Formula  Symmetry  System  Functional  Remark  Result
Ge2SiC  #160  -  MS2  -  DOS near EF (about ±0.4 eV) 0.096 states/eV per atom
RbNaCuAs  #11  Cu_As[0], 32-atom host supercell, chemical potentials taken from the elemental phases  MACE-MPA-0 (machine-learned potential)  doubtful: it relaxed to a cell whose proportions differ from the given one's by over 8%  formation enthalpy 2.83 eV
Sr2CdTeO6  #12  (010) slab, d_slab = 11.5 Å  SevenNet-0+D3(BJ) (machine-learned potential)  -  surface formation energy 1.11 J m⁻²
Ca2MnBr6  -  V_Ca[0] in a sheet, 27-atom host supercell, chemical potentials taken from the elemental phases  r2SCAN+rVV10  doubtful: it includes the strain energy of another functional's geometry  formation enthalpy 7.59 eV
Sr3IrN3  #176  -  r2SCAN+D3(BJ)  -  DOS near EF (about ±0.4 eV) 0.579 states/eV per atom
TaCrAlC  #186  -  mBEEF  doubtful: the cells may be in different spin or electronic states, so their differences needn't come from the stated change  DOS near EF (about ±0.2 eV) 0.468 states/eV per atom
InGaAlP3  #6  V_In[0] (site 1 of 2), 24-atom host supercell, chemical potentials taken from the elemental phases  PBEsol+D3(BJ)  doubtful: it includes the strain energy of another functional's geometry  formation enthalpy 4.25 eV
Sr2PbSnO6  #14  -  HSE06  -  calculated minimum direct band gap 2.383 eV
stannite Cu2ZnSiTe4  I-42m  Ag substituting for Si, 1 in 5  r2SCAN+rVV10  -  substitutional energy 0.77 eV
La4Zn2In  R-3m  (10-11) surface, 8.9 Å film  r2SCAN  -  surface formation energy 0.83 J m⁻²
Ti12ZnGa3  P4/mmm  Ge substituting for Ga (site 2 of 2), 1 in 6  r2SCAN+SOC  -  DOS near EF (about ±0.4 eV) 1.074 states/eV per atom
Ti2V3Fe  R-3m  Nb substituting for Ti, 12.5% Nb  HSE12  -  DOS near EF (about ±0.4 eV) 0.426 states/eV per atom